Computed values

With r²SCAN with HSE06 band edges, we obtain for aluminum substituting for titanium (Al_Ti) in TiGeO₄ (space group Cmmm, orthorhombic) (growth conditions most conducive to defect formation) a formation energy with Fermi level at valence band top (charge 0) of 1.67 eV.
Calculations on RbMnH2Cl8 (space group P-1) with r²SCAN+U+rVV10 yield a hole mass (at 13° from a) of 0.53 m_e and a hole mass (at 18° from b) of 2.2 m_e.
With r2SCAN, we obtain for the 197Au Mössbauer resonance in AuPb₂ intermetallic (space group I4/mcm, tetragonal) a quadrupole splitting (Au) of -1.62 mm/s, a field gradient Vzz (Au) of -15.3 ×10²¹ V/m² and a field gradient's asymmetry (Au) of 0.00.
With r2SCAN, we obtain for NiIr₂Pt intermetallic (space group P4mm, tetragonal) a Neel temperature of 126 K, a mean field temperature of 139 K, a Curie Weiss temperature of 107 K and a magnon bandwidth of 175 meV.
Calculations on Co on Cu's site in chalcopyrite CuBSe2 (space group I-42d) with DD-RSH-CAM yield a transition level above valence band (+1/0) of 1.64 eV and a transition level below conduction band (+1/0) of 1.01 eV.
Calculations on CsHgAlF₆ (cesium mercury aluminum fluoride) (space group Imma, orthorhombic) with r2SCAN yield a quadrupole coupling size (Hg) of 163 MHz and a highest NQR line (Hg) of 89.8 MHz.
Calculations on Li₂MgIrO₄ (lithium magnesium iridium oxide) (space group P2/m, monoclinic) with r2SCAN yield a spin wave stiffness of 134 meV Å² and an exchange stiffness of 0.72 pJ/m.
Calculations on SrLaAl intermetallic (space group Cmcm, orthorhombic) with r2SCAN yield a plasma frequency of 1.47 eV, a rms Fermi velocity of 2.05 ×10⁵ m/s, a resistivity times mean free path of 52.6 ×10⁻¹⁶ Ω m², a lowest plasma frequency of 1.35 eV, a highest plasma frequency of 1.66 eV and a resistivity times mean free path along best axis of 41.5 ×10⁻¹⁶ Ω m².
Calculations on the 197Au Mössbauer resonance in Y₂AuGe (yttrium gold germanide) (space group P2₁/m, monoclinic) with r2SCAN yield a quadrupole splitting (Au) of -1.75 mm/s, a field gradient Vzz (Au) of -14.8 ×10²¹ V/m² and a field gradient's asymmetry (Au) of 0.85.
Calculations on an Yb₃Si₅ contact to GaP(110) with r2SCAN yield an interface energy of -0.05 J/m².
Calculations on MgHg₂S₃ (magnesium mercury sulfide) (space group Cmc2₁, orthorhombic) with r²SCAN+rVV10 yield a rms displacement at 298 K (Mg, a) of 0.129 Å, a rms displacement at 298 K (Mg, b) of 0.128 Å, a rms displacement at 298 K (Mg, c) of 0.130 Å, a rms displacement at 298 K (Hg, a) of 0.180 Å, a rms displacement at 298 K (Hg, b) of 0.181 Å and a rms displacement at 298 K (Hg, c) of 0.188 Å.
With r2SCAN, we obtain for Mg₈Ir₂In intermetallic (space group Cm, monoclinic) a field gradient Vzz (Ir) of 4.99 ×10²¹ V/m², a field gradient's asymmetry (Ir) of 0.61, a quadrupole coupling size (Ir) of 98.5 MHz and a highest NQR line (Ir) of 52.2 MHz.
Calculations on the zinc self-interstitial (Znᵢ) in MgZn₂O₃ (magnesium zinc oxide) (space group Imm2, orthorhombic) with r²SCAN with HSE06 band edges (remark: further charges may be stable) yield a transition level below conduction band (+2/+1) of 0.09 eV.
With HSE06+SOC, we obtain for Ca3Al2Ge2 (space group Immm) a undoped Seebeck coefficient (300 K) of -1 μV/K.
With r²SCAN+rVV10 with HSE06 band edges, we obtain for a Bi₂Se₃/In2Se3-oct heterobilayer an electron barrier from the lower sheet into the upper of -0.198 eV.
Calculations on Sc₈Fe₂Pt intermetallic (space group C2/m, monoclinic) with r2SCAN yield a field gradient Vzz (Pt) of 43.5 ×10²¹ V/m² and a field gradient's asymmetry (Pt) of 0.44.